crystal  space group  theory  near-Fermi-level density of states (DOS, window half-width ≈ 0.2 eV) [states/eV per atom]
Ti$_5$C$_4$  I4/m  LDA  0.299